Simulation summary

Sr2Rh3Sn (space group R-3m), neutral rhodium vacancy (V_{Rh}), 24-atom cell, from the pure elements; HSE (remark: doubtful: it includes the strain energy of another functional's geometry); E_f 1.27 eV
SrMg2Sn4 (space group P-1), neutral strontium vacancy (V_{Sr}), 28-atom cell, from the pure elements; HSE (remark: doubtful: it includes the strain energy of another functional's geometry); E_f 2.23 eV
ScRhCuSi2 (space group I-4m2), neutral antisite silicon on the rhodium sublattice (Si_{Rh}), 25-atom cell, from the pure elements; GGA-PBEsol; E_f 1.72 eV
Zr2Ta4C5Si (space group Pm), neutral carbon vacancy (V_{C}) (site 1 of 5), 24-atom cell, from the pure elements; r²SCAN; E_f 0.72 eV
InAuNiSn (space group P3m1), neutral antisite indium on the nickel sublattice (In_{Ni}) (next to 2 Au, 3 In and 3 Sn), 36-atom cell, from the pure elements; HSE (remark: doubtful: it includes the strain energy of another functional's geometry); E_f 1.31 eV
PbCd2STe2 (space group P3m1), neutral sulfur vacancy (V_{S}), 24-atom cell, from the pure elements; vdW-DF3-opt2 (remark: doubtful: it includes the strain energy of another functional's geometry); E_f 1.77 eV
LiBaP (space group P-6m2), neutral phosphorus vacancy (V_{P}), 54-atom cell, from the pure elements; HSE (remark: doubtful: it includes the strain energy of another functional's geometry); E_f 3.79 eV
Cd4ZnS4Se (space group Cm), neutral sulfur vacancy (V_{S}) (site 3 of 4), 30-atom cell, from the pure elements; GGA-PBEsol; E_f 2.93 eV
SrAuZn3 (space group I4mm), neutral Sr vacancy, 25-atom cell, from the pure elements; GGA-PBEsol; E_f 3.19 eV
ordered In0.75Ga0.25P (space group R3m), neutral phosphorus vacancy (V_{P}) (site 3 of 8), 48-atom cell, from the pure elements; r²SCAN (remark: doubtful: it includes the strain energy of another functional's geometry); E_f 2.74 eV
CrFeNi6 (space group P4/mmm), neutral antisite chromium on the nickel sublattice (Cr_{Ni}) (next to 4 Cr and 8 Ni), 32-atom cell, from the pure elements; GGA-PBEsol (remark: doubtful); E_f 0.23 eV
Zr3InCN (space group P-3m1), neutral antisite zirconium on the indium sublattice (Zr_{In}), 36-atom cell, from the pure elements; LDA (remark: doubtful: it includes the strain energy of another functional's geometry); E_f 1.35 eV
Pt3TeS4Se, neutral sulfur vacancy (V_{S}) (site 2 of 2) in a sheet, 36-atom cell, from the pure elements; r2SCAN+rVV10; E_f 2.07 eV
Au3In4Sn2 (space group P-3m1), neutral tin interstitial (Sn_{i}), 36-atom cell, from the pure elements; GGA-PBEsol; E_f 1.74 eV
CdHg3Zn3Te7 (space group R3m), neutral antisite zinc on the mercury sublattice (Zn_{Hg}) (site 2 of 3), 42-atom cell, from the pure elements; SevenNet-0+D3(BJ) (machine-learned potential); E_f -0.61 eV
W2MoSe2Te4 (space group P3m1), neutral Mo vacancy, 36-atom cell, from the pure elements; rev-vdW-DF2 (remark: doubtful); E_f 2.78 eV
Y2O2Te (space group I4/mmm), neutral H interstitial, 25-atom cell, from the pure elements; rev-vdW-DF2 (remark: doubtful: it includes the strain energy of another functional's geometry); E_f 1.11 eV
Hf3Te (space group P1), neutral tellurium vacancy (V_{Te}), 32-atom cell, Hf-rich; r²SCAN; E_f 1.61 eV
PdZn2F6 (space group P-31m), neutral interstitial hydrogen (H_{i}), 27-atom cell, from the pure elements; r2SCAN+SOC (remark: doubtful: it includes the strain energy of another functional's geometry); E_f -0.45 eV
Ga5Al2P5As2 (space group Cm), neutral gallium vacancy (V_{Ga}) (site 5 of 5), 28-atom cell, from the pure elements; r²SCAN; E_f 4.86 eV
InGa2Al5N8 (space group P3m1), neutral antisite gallium on the indium sublattice (Ga_{In}), 64-atom cell, from the pure elements; AM05 (remark: doubtful: it includes the strain energy of another functional's geometry); E_f -1.92 eV
BaMg6Zn4 (space group P-6m2), neutral Zn vacancy (9-fold site), 33-atom cell, from the pure elements; SevenNet-0 (machine-learned potential); E_f 0.72 eV
MnCoPd6 (space group P4/mmm), neutral cobalt vacancy (V_{Co}), 32-atom cell, from the pure elements; PET-OMat-S (machine-learned potential); E_f 0.86 eV
CuPt-ordered GaP0.5As0.5, neutral interstitial lithium (Li_{i}), 28-atom cell, from the pure elements; r²SCAN; E_f 0.65 eV